Simulation summary

MACE-MPA-0+D3(BJ) (machine-learned potential) predicts that Na₂Li₂ZrS₃O (space group Cm) has a bulk modulus of 45 GPa.
DFT (PBEsol) gives the (110) facet of TiRu₂Pt₂Al₃ (space group P4mm) (8.7 Å thick layer) a surface energy of 1.9 J/m2.
HSE06 hybrid DFT gives Br substituting for S in Ag2CdSnS2Se2 (space group Fmm2) (1 in 8) a theoretical gap between filled and empty levels of 0.000 eV.
MEAM (force field) gives the (110) facet of CoPt₂ (space group I4₁/amd) (8.0 Å thick layer) a surface energy of 2.3 J/m2.
DFT (PBEsol) predicts that the (11-20) surface of MoPd3 (space group R-3m) (5.5 Å film) has a density of states within about 0.2 eV of the Fermi level of 0.986 states/eV per atom.
HSE12s predicts that Bi on the As site (Bi(As)) (9-fold site) in SrRh₆As₄ (space group P6̄m2) (1-in-12 replacement) has a density of states within about 0.4 eV of the Fermi level of 0.364 states/eV per atom.
r2SCAN meta-GGA gives Ni₃PdGe₄ (space group Cc) a density of states within about 0.4 eV of the Fermi level of 0.306 states/eV per atom and an energy of mixing from NiGe and PdGe in the Pnma structure of 27.33 meV/atom.
r2SCAN meta-GGA gives a neutral Si vacancy (site 3 of 3) in Sr2Pt3GaSi4 (space group P-4m2) (30-atom cell) a density of states within about 0.4 eV of the Fermi level of 0.397 states/eV per atom.
DFT (PBEsol) gives Ti₂NbMo₅ (space group I4/mmm) a density of states within about 0.4 eV of the Fermi level of 0.968 states/eV per atom.
r2SCAN meta-GGA predicts that a neutral vacancy on the Ag sublattice (V(Ag)) (11-fold site) in Ni₄Ag₃In₃ (space group P3̄m1) (30 atoms/cell) has a mean outward shift of the defect site's first shell of neighbours of -0.052 Å and a largest shift of a host atom of 0.154 Å.
r2SCAN meta-GGA predicts that a neutral vacancy on the Mo sublattice (V(Mo)) (14-fold site) in Ta₂Mo₃ (space group I4/mmm) (25 atoms/cell) (remark: doubtful: the result may have an error that comes from the set-up or the analysis) has a mean outward shift of the defect site's first shell of neighbours of -0.021 Å.
PBEsol+D3 gives a two-dimensional (2D) nanosheet of Sn₂SSe₃ (space group Pmn2₁) (number of layers: 1) (remark: doubtful) an electron affinity of 5.2 eV.
HISS predicts that the (100) facet of Sr₂TiPtO₆ (space group I4/m) (11.0 Å thick layer) (remark: doubtful: it includes the strain energy of another functional's geometry) has a surface energy of 1.5 J/m2.
PET-MAD-S 1.6 (machine-learned potential) gives Ra₂ZrO₄ (space group I4/mmm) a bulk modulus of 93 GPa.
DFT (PBEsol) predicts that the (110) facet of TiTa₄Mo₅ (space group P4/mmm) (9.0 Å thick layer) has a density of states within about 0.2 eV of the Fermi level of 0.934 states/eV per atom.
rev-vdW-DF2 predicts that Sb₂SnTe₅ (space group P1) has a volume of 37 Å³/atom.